ωB97M-V/SMD//B3LYP-D4 gives the aqueous reaction HF + H15FSi10 (SMILES F[SiH]1[SiH]2[SiH2][SiH]3[SiH2][SiH]([SiH2]2)[SiH2][SiH]1[SiH2]3) → H16F2Si10 (SMILES F[SiH](F)[SiH]1[SiH2][SiH]2[SiH2][SiH2][SiH2][SiH]([SiH2]2)[SiH2]1) (1 M undissociated species in pure water, implicit solvent only) (remark: checked against only a few measurements; the continuum hydrates HF too weakly) a ΔG at 25 °C of -91.9 kJ/mol and a change in electronic energy on reaction of -123.2 kJ/mol.
ωB97M-V/C-PCM//B3LYP-D4 gives the solution-phase reaction Si(OH)(NH2)2(NHSiH3) + H2O → SiH3(NH2) + Si(OH)2(NH2)2 (solvent: water) (1 M undissociated species in pure water, implicit solvent only) (remark: checked against only a few measurements) a ΔG at 25 °C of -42.7 kJ/mol.
DLPNO-CCSD(T)/CBS//B3LYP-D4 plus ωB97M-V/SMD solvation predicts that the solution-phase reaction CH3C(O)OOH + GeHF(SiH3)2 → CH3COOH + GeHF(SiH3)(OSiH3) (solvent: water) (1 M undissociated species in pure water, implicit solvent only) (remark: checked against only a few measurements) has a ΔG at 25 °C of -452.4 kJ/mol.
LC-ωPBE-D3(BJ)/SMD//B3LYP-D4 predicts that the solution-phase reaction Cl2 + SiH2(SiH3)2 → SiH3Cl + SiH2Cl(SiH3) (solvent: water) (1 M undissociated species in pure water, implicit solvent only) (remark: checked against only a few measurements) has a ΔG at 25 °C of -350.8 kJ/mol.
ωB97M-V/SMD//B3LYP-D4 gives the reaction HCl + Hf(OH)3(NHHf(OH)3) → Hf(OH)3(NH2) + HfCl(OH)3 in aqueous solution (1 M undissociated species in pure water, implicit solvent only) (remark: checked against only a few measurements) a ΔG at 25 °C of -96.0 kJ/mol and a change in electronic energy on reaction of -102.0 kJ/mol.
PBE0-D3(BJ)/SMD//B3LYP-D4 predicts that the solution-phase reaction SiH2F(SiH3) + H2O2 → SiH2F(OSiH3) + H2O (solvent: water) (1 M undissociated species in pure water, implicit solvent only) (remark: checked against only a few measurements) has a ΔG at 25 °C of -509.3 kJ/mol.
DLPNO-CCSD(T)/CBS//B3LYP-D4 plus ωB97M-V/SMD solvation gives NH2OH + Ga(OH)2(OGa(OH)2(H2O))(H2O) → Ga(OH)2(ONH2)(H2O) + Ga(OH)3(H2O) in aqueous solution (1 M undissociated species in pure water, implicit solvent only) (remark: checked against only a few measurements) a ΔG at 25 °C of 13.1 kJ/mol.
LC-ωPBE-D3(BJ)/SMD//B3LYP-D4 gives the reaction Si(CH3)2(OSiH3)2 + H3PO4 → Si(CH3)2(OSiH3)(OP(O)(OH)2) + SiH3(OH) in aqueous solution (1 M undissociated species in pure water, implicit solvent only) (remark: checked against only a few measurements) a ΔG at 25 °C of 3.5 kJ/mol.
ωB97M-V/C-PCM//B3LYP-D4 gives the solution-phase reaction HF + GeH2(GeH3)2 → GeHF(GeH3)2 + H2 (solvent: water) (1 M undissociated species in pure water, implicit solvent only) (remark: checked against only a few measurements) a ΔG at 25 °C of -24.4 kJ/mol.
PBE0-D3(BJ)/SMD//B3LYP-D4 predicts that the reaction HF + Si(OH)3(OBF(OH)) → BF2(OH) + Si(OH)4 in aqueous solution (1 M undissociated species in pure water, implicit solvent only) (remark: ωB97M-V favors borates' fluorination far too much, to judge by measurements; the continuum hydrates HF too weakly) has a ΔG at 25 °C of -17.0 kJ/mol.
ωB97M-V/C-PCM//B3LYP-D4 predicts that the solution-phase reaction H2O2 + Ge(GeH3)3(SiH2OH) → H2O + Ge(GeH3)3(OSiH2OH) (solvent: water) (1 M undissociated species in pure water, implicit solvent only) (remark: checked against only a few measurements) has a ΔG at 25 °C of -436.7 kJ/mol.
PBE0-D3(BJ)/SMD//B3LYP-D4 predicts that the solution-phase reaction H2O2 + GeH(GeH3)(SiH3)2 → H2O + GeH(GeH3)(SiH3)(OSiH3) (solvent: water) (1 M undissociated species in pure water, implicit solvent only) (remark: checked against only a few measurements) has a ΔG at 25 °C of -391.3 kJ/mol.
ωB97M-V/SMD//B3LYP-D4 predicts that the solution-phase reaction H2O2 + GeCl(OH)3 → HCl + Ge(OH)3(OOH) (solvent: water) (1 M undissociated species in pure water, implicit solvent only) (remark: checked against only a few measurements) has a ΔG at 25 °C of 47.7 kJ/mol and a change in electronic energy on reaction of 51.6 kJ/mol.
ωB97M-V/SMD//B3LYP-D4 gives the aqueous reaction CH3C(O)OOH + Si(GeH3)3(OSiH3) → CH3COOH + Si(GeH3)2(OGeH3)(OSiH3) (undissociated molecules at 1 mol/L in pure water, no explicit solvent) (remark: checked against only a few measurements) a ΔG at 25 °C of -450.1 kJ/mol and a change in electronic energy on reaction of -455.6 kJ/mol.
DLPNO-CCSD(T)/CBS//B3LYP-D4 plus ωB97M-V/SMD solvation gives the solution-phase reaction CH3C(O)OOH + SiH(SiH3)(OSiH3)2 → CH3COOH + SiH(OSiH3)3 (solvent: water) (1 M undissociated species in pure water, implicit solvent only) (remark: checked against only a few measurements) a ΔG at 25 °C of -562.6 kJ/mol.
r2SCAN-D4/SMD//B3LYP-D4 predicts that the reaction H2O2 + W(O)2(OH)(OW(O)2(OH)) → W(O)2(OH)2 + W(O)2(OH)(OOH) in aqueous solution (1 M undissociated species in pure water, implicit solvent only) (remark: checked against only a few measurements) has a ΔG at 25 °C of 9.4 kJ/mol.
ωB97M-V/SMD//B3LYP-D4 predicts that the aqueous reaction H2O2 + In(OH)2(OGa(OH)2(H2O))(H2O) → In(OH)2(OOH)(H2O) + Ga(OH)3(H2O) (undissociated molecules at 1 mol/L in pure water, no explicit solvent) (remark: checked against only a few measurements) has a ΔG at 25 °C of 46.4 kJ/mol and a change in electronic energy on reaction of 67.2 kJ/mol.
PBE0-D3(BJ)/SMD//B3LYP-D4 gives the solution-phase reaction Si(OH)2(OSiH3)(CH2NH2) + H2O → Si(OH)3(CH2NH2) + SiH3(OH) (solvent: water) (1 M undissociated species in pure water, implicit solvent only) (remark: checked against only a few measurements) a ΔG at 25 °C of -11.6 kJ/mol.
LC-ωPBE-D3(BJ)/SMD//B3LYP-D4 predicts that HF + Zn(OH)(OGa(OH)2(H2O))(H2O)2 → GaF(OH)2(H2O) + Zn(OH)2(H2O)2 in aqueous solution (1 M undissociated species in pure water, implicit solvent only) (remark: checked against only a few measurements; the continuum hydrates HF too weakly) has a ΔG at 25 °C of 25.2 kJ/mol.
r2SCAN-D4/SMD//B3LYP-D4 gives the solution-phase reaction HF + SiH2(OH)(PH2) → SiH2F(OH) + PH3 (solvent: water) (1 M undissociated species in pure water, implicit solvent only) (remark: checked against only a few measurements; the continuum hydrates HF too weakly) a ΔG at 25 °C of -118.5 kJ/mol.
DLPNO-CCSD(T)/CBS//B3LYP-D4 plus ωB97M-V/SMD solvation predicts that the aqueous reaction HF + [BF3(OH)]⁻ → [BF4]⁻ + H2O (1 M undissociated species in pure water, implicit solvent only) (remark: ωB97M-V favors borates' fluorination far too much, to judge by measurements; the continuum hydrates HF too weakly) has a ΔG at 25 °C of -50.0 kJ/mol.
r2SCAN-D4/SMD//B3LYP-D4 predicts that the solution-phase reaction Si(CH3)3(OCH2CH3) + H2O → CH3CH2OH + Si(OH)(CH3)3 (solvent: water) (1 M undissociated species in pure water, implicit solvent only) (remark: checked against only a few measurements) has a ΔG at 25 °C of -9.8 kJ/mol.
ωB97M-V/SMD//B3LYP-D4 gives the aqueous-phase process SiF3(NHSiH3) + H3PO4 → SiH3(NH2) + SiF3(OP(O)(OH)2) (1 M undissociated species in pure water, implicit solvent only) (remark: checked against only a few measurements) a ΔG at 25 °C of -6.0 kJ/mol and a change in electronic energy on reaction of -6.4 kJ/mol.
PBE0-D3(BJ)/SMD//B3LYP-D4 predicts that the solution-phase reaction SiF3(CH3) + H2O2 → SiF3(OCH3) + H2O (solvent: water) (1 M undissociated species in pure water, implicit solvent only) (remark: checked against only a few measurements) has a ΔG at 25 °C of -300.3 kJ/mol.